Computed values

compound, case, functional, remark, ΔE relative to the polar Pca2_1 film [meV per formula unit]
antipolar orthorhombic (Pbca) Hf0.5Zr0.5O2 with N on 3.12% of the anion sites and compensating vacancies on 1.56% of the O sites, "clamped to the polar phase's (001) plane at -2% biaxial strain, in its own lowest orientation, one quasi-random Hf16Zr16O61N2 cell", r²SCAN, not checked against measurements, -41.1
antipolar orthorhombic (Pbca) HfO2 with Y on 6.25% of the cation sites and Nb on 6.25% of the cation sites, "clamped to the polar phase's (001) plane at 0% biaxial strain, in its own lowest orientation, one quasi-random Hf28Y2Nb2O64 cell", HSE06 on r2SCAN+rVV10 geometries, not checked against measurements, -8.6